Calculated properties

Q: What does Vashishta (force field) give for alpha-quartz SiO2 (P3221) ((0001)-plane biaxial strain: -2%)?
A: The strain energy is 2.419 meV per atom and the mean in-plane stress (negative in compression) is -1.583 GPa.

Task: estimate the r2SCAN result for chalcopyrite ZnSiAs2 (external pressure of 1 GPa) (remark: without LO-TO splitting).
Answer: ω_max(Γ) 402 cm⁻¹